Calculated properties

Q: What does GGA-PBEsol give for Co₂MoHf₂Ta (Fmm2, orthorhombic)?
A: The formation energy is -0.23 eV per atom.